{"formula": "Na2LiF3", "sg": "P-3m1", "case": "biaxially strained by +1% in the (0001) plane", "xc": "DFT-PBE", "out-of-plane strain ε_⊥ for the (0001) orientation [%]": -0.584}
{"formula": "In5AlAs6", "sg": "P3m1", "case": "biaxially strained by -2.25% in the (0001) plane", "xc": "DFT (LDA)", "out-of-plane strain ε_⊥ for the (0001) orientation [%]": 1.455}